Calculated properties

Ga3Al2N3Sb2 (space group Cm)
functional: r2SCAN meta-GGA
mean distance from the Sb site to its 4 nearest neighbours: 2.776 Å

MgSnSb2O8 (space group C2/m)
functional: HSE06 hybrid DFT
mean distance from the Sb site to its 4 nearest neighbours: 1.883 Å

K3MgZn2Sb3O12 (space group C2)
functional: DFT (PBEsol)
mean distance from the Sb site to its 4 nearest neighbours: 1.896 Å

CsTaSb2O8 (space group C2/m)
functional: r2SCAN meta-GGA
mean distance from the Sb site to its 4 nearest neighbours: 1.881 Å

In4AlN3Sb2 (space group Cm)
functional: r2SCAN meta-GGA
mean distance from the Sb site to its 4 nearest neighbours: 3.059 Å

MgVSbO6 (space group Cm)
functional: HSE06 hybrid DFT
mean distance from the Sb site to its 4 nearest neighbours: 1.918 Å

Pb3Sb2O8 (space group C2/m)
functional: r2SCAN+rVV10
mean distance from the Sb site to its 4 nearest neighbours: 1.919 Å

Be2SbN3 (space group Cmc2_1)
functional: HSE06 hybrid DFT
remark: doubtful: two programs disagree under PBEsol
mean distance from the Sb site to its 4 nearest neighbours: 1.991 Å

Mg2Sb2O7 (space group C2/m)
functional: DFT (PBEsol)
mean distance from the Sb site to its 4 nearest neighbours: 1.908 Å

In3Ga2Sb5 (space group C2)
functional: r2SCAN meta-GGA
mean distance from the Sb site to its 4 nearest neighbours: 2.767 Å

In2Al4N3Sb3 (space group Cm)
functional: r2SCAN meta-GGA
mean distance from the Sb site to its 4 nearest neighbours: 2.903 Å

SbB3P3As (space group Cm)
functional: r2SCAN meta-GGA
mean distance from the Sb site to its 4 nearest neighbours: 2.914 Å